First-principles data

Crystal; Space group; Case; Theory; Remark; E_vac − E_F [eV]
AuAg4In(100) surface; Cmmm; 8.2 Å thick; HSE12; -; 4.3
NbW; -; (111) film, t ≈ 7 Å, outermost Nb atoms replaced with V; DFT (r2SCAN); doubtful; 3.9
ZrW4Mo5; P4/mmm; (101) surface, 12.4 Å film; r²SCAN+SOC; -; 4.0
Hf2ZrIn3; Cmmm; (010) surface, 19.7 Å film; optB88-vdW; -; 4.1
VW; -; (001) film, ~9 Å thick ({110} of the parent cubic lattice); DFT (PBEsol); -; 4.9
Zr2PdAl2; P4/mbm; (100) surface, 12.9 Å film; hybrid DFT (HSE06); -; 3.4
NbRu5Al4; P4/mmm; (101) surface, 8.9 Å film; SG4; -; 4.0
MnNi5Zn6(001) surface; Immm; 11.3 Å thick; HISS; -; 4.4
MgYRh(010) surface; Pnma; 8.1 Å thick; DFT (PBEsol); -; 3.4
Pt2Au; -; (0001) film, ~14 Å thick ({111} of the parent cubic lattice); hybrid DFT (HSE06); -; 5.9
CaPtAl; Pnma; (100) surface, 3.5 Å film; HSEsol; -; 3.6
Mn2AlO6(10-10) surface; P-31m; 16.3 Å thick; optPBE-vdW; -; 6.3
Ba2ZnIn; -; (110) film, about 14 Å thick, with Y for the outermost Ba; HSE03; -; 3.5
Ag8Sn(001) surface; I4/mmm; 6.1 Å thick; r²SCAN+SOC; -; 4.1
NbPt6Ni2; -; (100) film, film thickness ~11 Å, plane indexed on the ordered lattice, Au replacing the outermost Pt atoms; optB88-vdW; -; 4.7
Ca3AgIn2(110) surface; P4/mmm; 13.1 Å thick; rev-vdW-DF2; -; 3.4